Formula & Symmetry & Case & Method & Result \\
\hline
L12 Ir3V & - & - & PBEsol+DMFT & calculated bandgap 0.00 eV \\
tetragonal Ru3HfSc2 & P4/mmm, tetragonal & - & HSE12 & calculated bandgap 0.00 eV \\
monoclinic LaAsP & P21/c, monoclinic & (1 1 0) face, 10.1 Å thin film & PET-OMAD-S (machine-learned potential) & E_surf 0.90 J/m^2 \\
Al8N7P & Cm & neutral N vacancy (site 1 of 7), 32-atom cell, from the pure elements & MACE-MPA-0+D3(BJ) (machine-learned potential) & ΔEf 5.43 eV \\